Formula	Case	Theory	Remark	Result
Cl-terminated Si(001)-(2×1) under +1.5% in-plane strain	reaction H(g) + Cl* → HCl(g) (abstraction by a radical) at a surface Si atom, 2.44 nm² cell	HSE06-D3(BJ)//r²SCAN+rVV10 with a ωB97M-V cluster correction	r2SCAN+rVV10 missed its lab check on barriers	activation barrier (from the adsorbed state) 0.50 eV; transition-state energy (relative to the separated reactants) 0.52 eV; reverse barrier (from the adsorbed products) 0.96 eV; overall barrier (largest rise from any state to a later one, desorption included) 0.52 eV
silanol-terminated alpha-quartz SiO₂ (0001) surface, 9.7 OH nm⁻², all geminal	etch step (*O)2SiF(OH) + HF(g) + HF(g) → (*O)SiF2(OH) + *OH + HF(g) (HF breaking the Si-O back bond, with a second HF as the proton's relay), 1.44 nm² cell	RPBE//r²SCAN+rVV10	r2SCAN+rVV10 missed its lab check on barriers; a higher saddle may lie on the way; the saddle may be that of another motion	activation barrier (from the adsorbed state) 1.90 eV; transition-state energy (relative to the separated reactants) 1.23 eV; reverse barrier (from the adsorbed products) 1.16 eV; overall barrier (largest rise from any state to a later one, desorption included) 2.14 eV
hydroxylated monoclinic HfO₂(1̄11) surface with terminal and bridging OH densities of 2.3 and 2.3 nm⁻², respectively	reaction O-SiMe2(NMe2)* + H2O → O-SiMe2(OH)* + HNMe2 (co-reactant's ligand exchange; following O-H* + SiMe2(NMe2)2 → O-SiMe2(NMe2)* + HNMe2; the grafted Si is bonded to one O of the surface), 1.31 nm² cell	rev-vdW-DF2//r²SCAN+rVV10	r2SCAN+rVV10 missed its lab check on barriers; a higher saddle may lie on the way; the barrier may be largely the molecule's release from another site	activation barrier (from the adsorbed state) 2.13 eV; transition-state energy (relative to the separated reactants) 1.01 eV; reverse barrier (from the adsorbed products) 2.06 eV
β-Si3N4(0001) with 6.0 Si-H and 6.0 NH per nm²	reaction Si-H* + RuO4 → Si-(RuO4·H)*, 1.50 nm² cell	optB88-vdW//r²SCAN+rVV10	r2SCAN+rVV10 missed its lab check on barriers; an electron probably moves on adsorption	activation barrier (from the adsorbed state) 0.33 eV
H-covered 4H-SiC(11-20)	reaction SiCl2(g) + H* → SiHCl2* (insertion in a surface bond) at a surface Si atom, 1.07 nm² cell	HSE06-D3(BJ)//r²SCAN+rVV10	not checked against measurements	activation barrier (from the adsorbed state) 0.80 eV; transition-state energy (relative to the separated reactants) 0.04 eV; reverse barrier 1.87 eV; overall barrier (largest rise from any state to a later one) 0.80 eV
Si₀.₅Ge₀.₅(100) (2×1) reconstruction with one H on each atom of the dimers	etch step (*Ge)2Ge(OH)2 + H2O(g) + H2O(g) → (*Ge)Ge(OH)3 + *GeH + H2O(g) (H2O breaking the Ge-Ge back bond, with a second H2O as the proton's relay; once the site has reacted with 1 H2O), 1.22 nm² cell	ωB97M-V//r²SCAN+rVV10 with a CCSD(T) cluster correction	r2SCAN+rVV10 missed its lab check on barriers; a lower path may exist; one random arrangement of the alloy	activation barrier (from the adsorbed state) 2.55 eV; transition-state energy (relative to the separated reactants) 1.54 eV; reverse barrier (from the adsorbed products) 1.70 eV